α-cristobalite SiO₂(101) surface with 4.9 single silanol groups per nm², C atom (in C2H7O2Si; bonded to 3 H and Si; one of 2 alike) of the adsorbed product of the step O-SiMe2(NMe2)* + H2O2 → O-SiMe2(OOH)* + HNMe2 (earlier: SiMe2(NMe2)2 binds at O-H and loses NMe2 as HNMe2), coverage 0.61 per nm² by PBEsol ΔSCF on r2SCAN+rVV10 geometries (remark: its lab check passed, but had no case like this; the product may have lower forms) -> C 1s BE (vs. E_vac of the adsorbate-free surface, one-point calibration to experiment) 290.04 eV